DFT results

compound, space group, theory, result
tetragonal TlBa2CuHgO5, "I4mm, no. 107", r²SCAN+U, electric field gradient (EFG) Vzz at mercury nuclei -75.3 ×10²¹ V/m²; EFG asymmetry (Hg) 0.00; Hg quadrupolar coupling magnitude 705 MHz; highest NQR transition frequency for Hg 353 MHz
orthorhombic BiCoSe, "Pmn21, no. 31", r2SCAN, DOS at the Fermi level (SOC included) 0.18 per eV per atom